DFT results

Within rev-vdW-DF2, Sc-substituted Ru(101̄0) (one host atom replaced in the top layer) is found to have a Sc height above the topmost atoms of the clean surface of 0.47 Å, a displacement Δr of Sc from its nominal lattice site of 0.47 Å, a minimum Sc–Ru interatomic distance of 2.78 Å, a Bader charge of the scandium atom of 1.36 e and a maximal displacement magnitude among host atoms of 0.08 Å. Within rev-vdW-DF2, Sc_Rh in RhSi(011) (structure type MnP, Si termination, depth 0.8 Å) (lattice parameters b < a < c, Sc moves off the lattice site on relaxation) is found to have a Sc height above the topmost atoms of the clean surface of 0.40 Å, a displacement Δr of Sc from its nominal lattice site of 1.24 Å, a minimum Sc–Si interatomic distance of 2.65 Å, a minimum Sc–Rh interatomic distance of 2.67 Å, a Bader charge of the scandium atom of 1.41 e and a maximal displacement magnitude among host atoms of 0.23 Å.